| Formula | Space group | Case | Functional | Remark | Result |
|---|---|---|---|---|---|
| tungsten silicide | #139 | interstitial Si | RPBE + transition-state theory with r2SCAN vibrations | the same calculation in r2SCAN missed its lab check on diffusion in compounds | log10 D_defect (cm²/s) at 300 °C, in-plane (⊥ c) -5.7 |
| Si adatom on Ni/Si-terminated δ-Ni2Si(001) | - | lowest-energy termination, no surface reconstruction | r2SCAN + transition-state theory with r2SCAN vibrations | this method missed its lab check on pure metals' adatoms; its lowest form is Ni vacancy plus Si adatom plus Ni adatom; this ideal face wouldn't be stable in equilibrium | log10[D_d (cm²/s)] across [010] at T = 300 °C -8.8; log10 of the surface diffusion coefficient for mass transport times layer thickness, δD_s in cm³/s, at 100 °C across [010] for the stoichiometric crystal -31.3; log10 of the surface diffusion coefficient for mass transport times layer thickness, δD_s in cm³/s, at 300 °C across [010] for the stoichiometric crystal -23.7; log10 of the surface diffusion coefficient for mass transport times layer thickness, δD_s in cm³/s, at 400 °C across [010] for the stoichiometric crystal -21.5 |
| vacancy formed by removing one surface Si atom from Si-terminated C11b MoSi2(112) | - | most stable rearrangement of the surface atoms found with 1×1 periodicity | RPBE + transition-state theory with r2SCAN vibrations | the same calculation in r2SCAN missed its lab check on pure metals' adatoms; may depend on the cell's size; this form of the face wouldn't be stable in equilibrium | log10 of the defect diffusion coefficient along [11-1] in cm²/s at 300 °C -9.6 |